Simulation summary

When Cs6CaF8 (R-3) is calculated with r2SCAN + SOC, the energy separation of the spin-split valence bands is 0.00 meV, the spin-splitting coefficient αVB is 0.00 eV Å, the CB spin splitting is 0.00 meV and the linear spin-splitting coefficient of the conduction band is 0.00 eV Å.
We ran r2SCAN + SOC on CsSrScF6 (Imma) and found that its energy separation of the spin-split valence bands is 0.00 meV, its spin-splitting coefficient αVB is 0.00 eV Å, its CB spin splitting is 0.00 meV and its linear spin-splitting coefficient of the conduction band is 0.00 eV Å.
We ran r2SCAN + SOC on C7H9N2NaO6 (P-1) and found that its energy separation of the spin-split valence bands is 0.00 meV, its spin-splitting coefficient αVB is 0.00 eV Å, its CB spin splitting is 0.00 meV and its linear spin-splitting coefficient of the conduction band is 0.00 eV Å.
When RbBeScO3 (P21/m) is calculated with r2SCAN + SOC, the energy separation of the spin-split valence bands is 0.00 meV, the spin-splitting coefficient αVB is 0.00 eV Å, the CB spin splitting is 0.00 meV and the linear spin-splitting coefficient of the conduction band is 0.00 eV Å.
When C11H15N3O7 (P-1) is calculated with r2SCAN + SOC, the energy separation of the spin-split valence bands is 0.00 meV, the spin-splitting coefficient αVB is 0.00 eV Å, the CB spin splitting is 0.00 meV and the linear spin-splitting coefficient of the conduction band is 0.00 eV Å.
When AgGeO(AsO4) (C2/c) is calculated with r2SCAN + SOC, the energy separation of the spin-split valence bands is 0.00 meV, the spin-splitting coefficient αVB is 0.00 eV Å, the CB spin splitting is 0.00 meV and the linear spin-splitting coefficient of the conduction band is 0.00 eV Å.
We ran r2SCAN + SOC on Zr3Au4Sn4 (I-42m) and found that its energy separation of the spin-split valence bands is 8 meV, its spin-splitting coefficient αVB is 0.27 eV Å, its CB spin splitting is 33 meV and its linear spin-splitting coefficient of the conduction band is 0.29 eV Å.
When RbAgCeF6 (P312) is calculated with r2SCAN + SOC, the energy separation of the spin-split valence bands is 28 meV and the CB spin splitting is 1 meV.
When Bi2Sb2Te3Se3 (R3m) is calculated with r2SCAN + SOC, the energy separation of the spin-split valence bands is 73 meV, the spin-splitting coefficient αVB is 1.2 eV Å, the CB spin splitting is 230 meV and the linear spin-splitting coefficient of the conduction band is 3.0 eV Å.
When BaAs (P-6m2) is calculated with r2SCAN + SOC, the energy separation of the spin-split valence bands is 14 meV and the CB spin splitting is 0.00 meV.
We ran r2SCAN + SOC on Ag5BiS4 (Pmmn) and found that its energy separation of the spin-split valence bands is 0.00 meV, its spin-splitting coefficient αVB is 0.00 eV Å, its CB spin splitting is 0.00 meV and its linear spin-splitting coefficient of the conduction band is 0.00 eV Å.
When C6H8KN5O2 (C2/c) is calculated with r2SCAN + SOC, the energy separation of the spin-split valence bands is 0.00 meV, the spin-splitting coefficient αVB is 0.00 eV Å, the CB spin splitting is 0.00 meV and the linear spin-splitting coefficient of the conduction band is 0.00 eV Å.
We ran r2SCAN + SOC on AgSbH2F8 (P-1) and found that its energy separation of the spin-split valence bands is 0.00 meV, its spin-splitting coefficient αVB is 0.00 eV Å, its CB spin splitting is 0.00 meV and its linear spin-splitting coefficient of the conduction band is 0.00 eV Å.
We ran r2SCAN + SOC on Ba2TiSe5 (P21/c) and found that its energy separation of the spin-split valence bands is 0.00 meV, its spin-splitting coefficient αVB is 0.00 eV Å, its CB spin splitting is 0.00 meV and its linear spin-splitting coefficient of the conduction band is 0.00 eV Å.
When TlRhBr6 (C2/m) is calculated with r2SCAN + SOC, the energy separation of the spin-split valence bands is 0.00 meV, the spin-splitting coefficient αVB is 0.00 eV Å, the CB spin splitting is 0.00 meV and the linear spin-splitting coefficient of the conduction band is 0.00 eV Å.
We ran r2SCAN + SOC on BaSrAg2S2F2 (P4mm) and found that its energy separation of the spin-split valence bands is 0.00 meV and its CB spin splitting is 0.00 meV.
We ran r2SCAN + SOC on TeSe3O (P1) and found that its energy separation of the spin-split valence bands is 16 meV, its spin-splitting coefficient αVB is 0.16 eV Å and its CB spin splitting is 44 meV.
We ran r2SCAN + SOC on CdPtCl6 (P-31c) and found that its energy separation of the spin-split valence bands is 0.00 meV, its spin-splitting coefficient αVB is 0.00 eV Å, its CB spin splitting is 0.00 meV and its linear spin-splitting coefficient of the conduction band is 0.00 eV Å.
When NaCu2TaSe4 (P-42m) is calculated with r2SCAN + SOC, the energy separation of the spin-split valence bands is 0.00 meV, the CB spin splitting is 12 meV and the linear spin-splitting coefficient of the conduction band is 0.26 eV Å.
We ran r2SCAN + SOC on AgCoO2 (P63/mmc) and found that its energy separation of the spin-split valence bands is 0.00 meV, its spin-splitting coefficient αVB is 0.00 eV Å, its CB spin splitting is 0.00 meV and its linear spin-splitting coefficient of the conduction band is 0.00 eV Å.
When Ba2GaO3F (P4/nmm) is calculated with r2SCAN + SOC, the energy separation of the spin-split valence bands is 0.00 meV, the spin-splitting coefficient αVB is 0.00 eV Å, the CB spin splitting is 0.00 meV and the linear spin-splitting coefficient of the conduction band is 0.00 eV Å.
When Rb3Na(SeO3)2 (P-3m1) is calculated with r2SCAN + SOC, the energy separation of the spin-split valence bands is 0.00 meV, the spin-splitting coefficient αVB is 0.00 eV Å, the CB spin splitting is 0.00 meV and the linear spin-splitting coefficient of the conduction band is 0.00 eV Å.
We ran r2SCAN + SOC on SeIBr (Cm) and found that its energy separation of the spin-split valence bands is 44 meV, its spin-splitting coefficient αVB is 0.48 eV Å and its CB spin splitting is 25 meV.
When CsCaICl2 (P4/mmm) is calculated with r2SCAN + SOC, the energy separation of the spin-split valence bands is 0.00 meV, the spin-splitting coefficient αVB is 0.00 eV Å, the CB spin splitting is 0.00 meV and the linear spin-splitting coefficient of the conduction band is 0.00 eV Å.
When PtS2 (R-3m) is calculated with r2SCAN + SOC, the energy separation of the spin-split valence bands is 0.00 meV, the spin-splitting coefficient αVB is 0.00 eV Å, the CB spin splitting is 0.00 meV and the linear spin-splitting coefficient of the conduction band is 0.00 eV Å.
We ran r2SCAN + SOC on ZrBr2Cl6 (C2/c) and found that its energy separation of the spin-split valence bands is 0.00 meV, its spin-splitting coefficient αVB is 0.00 eV Å, its CB spin splitting is 0.00 meV and its linear spin-splitting coefficient of the conduction band is 0.00 eV Å.
When GaP3O9 (P21/c) is calculated with r2SCAN + SOC, the energy separation of the spin-split valence bands is 0.00 meV, the spin-splitting coefficient αVB is 0.00 eV Å, the CB spin splitting is 0.00 meV and the linear spin-splitting coefficient of the conduction band is 0.00 eV Å.
We ran r2SCAN + SOC on Sr11P10 (Immm) and found that its energy separation of the spin-split valence bands is 0.00 meV, its spin-splitting coefficient αVB is 0.00 eV Å, its CB spin splitting is 0.00 meV and its linear spin-splitting coefficient of the conduction band is 0.00 eV Å.
When Sr4BiI5 (C2/m) is calculated with r2SCAN + SOC, the energy separation of the spin-split valence bands is 0.00 meV, the spin-splitting coefficient αVB is 0.00 eV Å, the CB spin splitting is 0.00 meV and the linear spin-splitting coefficient of the conduction band is 0.00 eV Å.
We ran r2SCAN + SOC on C10H10O4S2 (P-1) and found that its energy separation of the spin-split valence bands is 0.00 meV, its spin-splitting coefficient αVB is 0.00 eV Å, its CB spin splitting is 0.00 meV and its linear spin-splitting coefficient of the conduction band is 0.00 eV Å.
We ran r2SCAN + SOC on Pb2TiO4 (Pnma) and found that its energy separation of the spin-split valence bands is 0.00 meV, its spin-splitting coefficient αVB is 0.00 eV Å, its CB spin splitting is 0.00 meV and its linear spin-splitting coefficient of the conduction band is 0.00 eV Å.
When Li2O (P42/mnm) is calculated with r2SCAN + SOC, the energy separation of the spin-split valence bands is 0.00 meV, the spin-splitting coefficient αVB is 0.00 eV Å, the CB spin splitting is 0.00 meV and the linear spin-splitting coefficient of the conduction band is 0.00 eV Å.